Computed values

Y5ZrN6(010) (#12), 5.1 Å slab | GGA-PBEsol | DOS near EF (about ±0.2 eV): 0.254 states/eV per atom